- AsTe (space group Fm-3m): DFT-PBEsol volume 25.0 Å³/atom
- Ta4Au (space group I4/m): SevenNet-0 (machine-learned potential) (remark: doubtful: it relaxed to a cell whose proportions differ from the given one's by over 8%) formation energy -0.08 eV/atom
- FeWCl7 (space group P1): TPSSh computed band gap 0.40 eV
- ScCuHf2N4 (space group Cmcm): DFT-PBEsol volume 11.3 Å³/atom